1. orthorhombic MoTi3 (Immm): HSE06 hybrid DFT lowest zone-center optical phonon frequency (negative if imaginary) 115.2 cm^-1
2. trigonal Zr3S3SeTe2 (P31m): r²SCAN+D3(BJ) lowest zone-center optical phonon frequency (negative if imaginary) 72.56 cm^-1